Computed values

GGA-PBE gives ordered Hf0.5Zr0.5O2 [Pmmn] (under biaxial strain of +2.4% in the (001) plane) an average electron effective mass of 0.90 mₑ. GGA-PBEsol predicts that Te2P2O9 [Cc] has an average electron effective mass of 2.32 mₑ. GGA-PBEsol gives ordered Mg0.5Zn0.5Ga0.5Al1.5O4 [R3m] (under biaxial strain of -0.8% in the (0001) plane) an average electron effective mass of 0.33 mₑ. WC predicts that Pb3ZrTi2O9 [Cm] (+1% biaxial strain in the (001) plane) (remark: doubtful) has an average electron effective mass of 0.87 mₑ. rev-vdW-DF2 predicts that WO2Br2 [Pmma] (+1% uniaxial strain along [100]) (remark: doubtful) has an average electron effective mass of 0.36 mₑ. DFT-LDA predicts that BiScSe2Te [R3m] has an average electron effective mass of 1.04 mₑ. BLYP gives Al5GaN6 [P4/mmm] an average electron effective mass of 0.56 mₑ. GGA-PBEsol gives ordered PbHf0.5Zr0.5O3 [I4mm] an average electron effective mass of 0.32 mₑ. GGA-PBE predicts that ordered Ge0.2Si0.8 [C2/m] (remark: doubtful) has an average electron effective mass of 0.28 mₑ. PW91+SOC predicts that B1 rubidium bromide (3 GPa) has an average electron effective mass of 0.35 mₑ. r²SCAN predicts that Ta2O5 [Pmm2] (+0.75% shear strain between [001] and [100]) has an average electron effective mass of 0.59 mₑ. r²SCAN gives TiSiO4 [Cmmm] (+0.5% biaxial strain in the (001) plane) an average electron effective mass of 0.91 mₑ.